Formula & System & Functional & Remark & Stable charge state q for any E$_{F}$ in the a-In$_{3}$GaZn$_{2}$O$_{8}$ gap [e] \\
\hline
an O vacancy with added 2 F near the interface of amorphous HfO2 on amorphous In3GaZn2O8 & 6.4 Å into the amorphous In3GaZn2O8 from interface 1 & HSE06 & one site in one model; shallow levels aren't counted & 0.00 \\
an O vacancy with added 2 H near the interface of amorphous Al2O3 on amorphous In3GaZn2O8 & 0.4 Å into the amorphous Al2O3 from interface 1 & r2SCAN & one site in one model; shallow levels aren't counted; the passivant doesn't stay bonded at the defect & 4 \\